DFT results

With BLYP+D3, we obtain for the (112̄0) surface plane of ZnCaO₂ (No. 166) (6.4 Å thin film) a conduction band minimum below the vacuum level of 1.8 eV.

Calculations on the (112̄0) surface plane of InGaZnO₄ (IGZO) (No. 160) (5.0 Å thin film) with MACE-MPA-0 (machine-learned potential) yield an E_surf of 1.1 J m-2.

Calculations on Ta₃S₂ (No. 39) with DFT-PBE yield a calculated energy of the lowest unoccupied state relative to the highest occupied state of 0.000 eV.

With rev-vdW-DF2, we obtain for Sn₃ZrS₈ (No. 12) a ΔEf of -0.8 eV per atom.

With revPBE, we obtain for InAlPSb (No. 25) (remark: doubtful: it includes the strain energy of another functional's geometry) a mixing energy relative to In₂PSb and Al₂PSb in the P4̄m2 structure of 14.37 meV atom⁻¹.

Calculations on Ir₃Ni (No. 221) with DFT-PBE yield a density of 19.09 g cm⁻³, a mean NN distance of 2.693 Å, a length of lattice vector a of 3.809 Å, an average distance d_avg from Ir to the 12 nearest atoms of 2.693 Å and an average distance d_avg from Ni to the 12 nearest atoms of 2.693 Å.

Calculations on the (112̄0) surface plane of Sn₂CGe (No. 160) (7.8 Å thin film) with PET-OMat-S (machine-learned potential) yield an E_surf of 0.5 J m-2.

With rev-vdW-DF2, we obtain for In_Mo in MoNbSe₂Te₂ (No. 187) (site fraction 1/4) (remark: doubtful: the average over energy may be far from the value at the Fermi level itself, and can even change the other way) a DOS near EF (about ±0.4 eV) of 0.546 states/eV per atom.

With DFT (r2SCAN), we obtain for SnGe2SiO8 (Pm) a bulk elastic modulus of 254 GPa.

Calculations on Pb3SnO4 (Pmm2) with DFT (r2SCAN) yield a calculated E_gap of 1.2 eV.

Calculations on Ge_B in a sheet of BN (boron nitride) (site fraction 1/16) with DFT (LDA) (remark: doubtful) yield an ionization potential (IP) of 5.4 eV.

Calculations on the (111) surface plane of vacancy-ordered double perovskite cesium hexachloroplumbate(IV) (6.3 Å thin film) with RPBE+D3(BJ) yield an ionization potential (IP) of 6.9 eV.

With mBJ, we obtain for AlNbO₄ (aluminium niobate) (No. 65) an electron effective mass of 1.11 m₀.

With HSE06@PBE, we obtain for a sheet of SnPtS3Se (Pm) (2 layers) a calculated minimum direct band gap of 1.840 eV.

Calculations on Bi₂Sb₂Se₃Te₃ (No. 8) with hybrid DFT (HSE06) yield a calculated E_gap of 0.5 eV.

With DFT-PBEsol, we obtain for the (110) surface plane of Heusler InCu₂Sc (No. 225) (6.7 Å thin film) a vacuum work function of 4.2 eV.

With PBE+D3(BJ), we obtain for neutral v_Mg in sellaite (magnesium fluoride) (simulation box of 24 atoms) a cell spin magnetic moment of 2 μ_B and a maximum atom-resolved spin moment of 0.377 μ_B.

With r²SCAN+D3(BJ), we obtain for neutral v_Se in In₂Li₂SeS₃ (No. 5) (48-site supercell, all Δμ = 0 relative to the elemental phases) a formation enthalpy of 2.4 eV.

With DFT-PBE, we obtain for neutral v_Si in ordered TiSi₀.₅Ge₀.₅ (No. 47) (simulation box of 32 atoms) a DOS near EF (about ±0.4 eV) of 0.690 states/eV per atom.

With revPBE+D3, we obtain for the (100) surface plane of ordered HgSe₀.₄Te₀.₆ (No. 44) (4.6 Å thin film) an ionization potential (IP) of 5.1 eV.

With rSCAN, we obtain for Tl₃SbS₄ (No. 217) a calculated E_gap of 1.7 eV.

With DFT-PBEsol, we obtain for neutral v_Sb in Mn₂CaSb₂ (No. 164) (-2.4% biaxial strain in the (0001) plane of the ordered structure, 30-atom supercell) (remark: doubtful) a DOS near EF (about ±0.4 eV) of 0.470 states/eV per atom and a degree of spin polarisation around EF of 0.86 %.

Calculations on neutral v_O (site 3 of 3) in AlMnO₃ (No. 2) (simulation box of 30 atoms) with PBE+U yield a cell spin magnetic moment of 0.000 μ_B and a maximum atom-resolved spin moment of 4.353 μ_B.

Calculations on Rh₃Ru₇ (No. 187) with LAK yield a DOS near EF (about ±0.4 eV) of 0.961 states/eV per atom.

Calculations on Sb_Ge in GeSi₅ (No. 164) (site fraction 1/6) with DFT-PBEsol (remark: doubtful: it includes the strain energy of another functional's geometry) yield a substitutional energy of 1.0 eV.

Calculations on the (0001) surface plane of Rh₃W (No. 194) (6.5 Å thin film) with DFT (LDA) (remark: doubtful: it includes the strain energy of another functional's geometry) yield an E_surf of 3.0 J m-2.

Calculations on NbZrC₂ (No. 166) with LAK yield a DOS near EF (about ±0.4 eV) of 0.283 states/eV per atom.

With DFT (r2SCAN), we obtain for a neutral Si vacancy (site 1 of 2) in SiO2 (P213) (24-atom cell) (remark: doubtful) a maximum atom-resolved spin moment of 0.742 μ_B.

Experiment gives PbI2 (hexagonal, P-3m1) a band gap of 2.3 eV (300 K, direct). Calculations on 6R-lead diiodide (No. 166) with DFT (LDA) yield a calculated minimum direct band gap of 2.029 eV.

With r²SCAN+D3(BJ), we obtain for an ultrathin sheet of GeCrTe₃ (No. 148) (thickness of 2 layers) a cleavage energy of 0.3 J m-2.

With DFT-PBEsol, we obtain for the (100) surface plane of ordered Sn₀.₅Ge₀.₅O₂ (No. 113) (4.6 Å thin film) a conduction band minimum below the vacuum level of 5.9 eV.

Calculations on TiGeO₄ (No. 65) with SevenNet-l3i5 (machine-learned potential) yield a volume of 10 Å³ per atom.